Formula; Space group; Theory; Result
vanadium rhenium boride (VRe5B3); Fmm2; r2SCAN; "density 16.57 g/cm³; energy above competing phases 40 meV/atom; cohesive energy 7.13 eV/atom; states at Fermi level 0.46 per eV per atom"
cesium scandium selenide (CsScSe2); R-3m; PBE; net moment 0.0 μB/atom